DFT results

When NaAu (sodium auride) in Cmcm, No. 63 is calculated with PET-OMAD-S (machine-learned potential), the mean atomic volume is 19.8 Å3/atom.
We ran HSE06 on the Nb-Mo-Pt compound Nb2MoPt in Fm-3m, No. 225 and found that its mean atomic volume is 16.5 Å3/atom.
When kesterite Cu2ZnGeTe4 is calculated with BEEF-vdW, the mean atomic volume is 28.9 Å3/atom.
When ordered Mg0.25Cd0.75PtIn in P-43m, No. 215 is calculated with PBEsol, the mean atomic volume is 21.2 Å3/atom.